Computed values

Task: estimate the r2SCAN meta-GGA result for PdPtNi2SiGe (P21/m).
Answer: density of states within about 0.4 eV of the Fermi level 0.223 states/eV per atom and energy of mixing from PdPtNi2Ge2 and PdPtNi2Si2 in the P21/m structure -0.749 meV/atom